Formula; Case; Functional; Remark; Energy of the segregated solute minus that of the solute on a substitutional site in bulk Cu [eV]
Ta segregated at the Σ9 (114)[1-10] symmetric tilt grain boundary in fcc Cu; solute on the Cu site 0.6 Å away from the interface plane, boundary area of 1.08 nm² per solute atom; r2SCAN; this method missed its lab check; 0.08